Sr3Fe2O5I2 (space group I4/mmm) | PBE+D2 (remark: doubtful: it includes the strain energy of another functional's geometry) | enthalpy of formation: -2.15 eV/atom
Zr6TiGeO16 (space group C2) | r2SCAN+rVV10 (remark: doubtful: it includes the strain energy of another functional's geometry) | enthalpy of formation: -3.56 eV/atom
rutile PtO2 (space group P42/mnm) | GGA-PBE | enthalpy of formation: -0.43 eV/atom [observed: PtO2 (phase not stated): formation enthalpy -133.98 kJ/mol, or -0.46287 eV/atom (298 K)]
A15 V3Ge (space group Pm-3n) | r²SCAN | enthalpy of formation: -0.38 eV/atom [observed: formation enthalpy -141.2 kJ/mol (cubic, 298 K)]
Ta2NbC3 (space group Immm) | SevenNet-0 (machine-learned potential) | enthalpy of formation: -0.61 eV/atom
Y2Sc2AlN5 (space group R3m) | GGA-PBEsol (remark: doubtful: it includes the strain energy of another functional's geometry) | enthalpy of formation: -1.73 eV/atom
HfGeO4 (space group R-3m) | SCAN (remark: doubtful: it includes the strain energy of another functional's geometry) | enthalpy of formation: -2.62 eV/atom
rutile VO2 (space group P42/mnm), spins ferromagnetic | PW91 | enthalpy of formation: -2.36 eV/atom [observed: VO2 (tetragonal, P42/mnm): formation enthalpy -713 kJ/mol]
La4N2Se3 (space group Pnnm) | GGA-PBE | enthalpy of formation: -1.86 eV/atom
PdRuFe4 (space group Cmme) | MACE-MPA-0 (machine-learned potential) | enthalpy of formation: 0.12 eV/atom
Sn5Si6 (space group C2/c) | GGA-PBEsol | enthalpy of formation: 0.27 eV/atom
HfZr2Nb2N5 (space group Cm) | GGA-PBEsol | enthalpy of formation: -1.68 eV/atom
Fe4SnGe7 (space group Amm2) | GGA-PBEsol | enthalpy of formation: -0.13 eV/atom
Cd3SSeTe (space group P3m1) | GGA-PBE | enthalpy of formation: -0.54 eV/atom
MgScGaSnN4 (space group Pm) | GGA-PBE (remark: doubtful: it includes the strain energy of another functional's geometry) | enthalpy of formation: -0.61 eV/atom
BaAgTeF (space group P4/nmm) | PBE+D3(BJ) | enthalpy of formation: -1.98 eV/atom